Simulation summary

- Li3Ti3Ir3SnSi2 [Imm2, #44], +0.75% biaxial strain in the (100) plane: PBEsol atomic volume 14 Å3/atom
- MgSnO2 [I4mm, #107], +1% biaxial strain in the (100) plane: B3LYP computed E_g^dir 3.574 eV
- Cu2AlBSe4 [I-4, #82], +3% uniaxial strain along [001]: LDA computed band gap 1.2 eV
- Ca2Mg3La [P4/mmm, #123]: PBEsol atomic volume 30 Å3/atom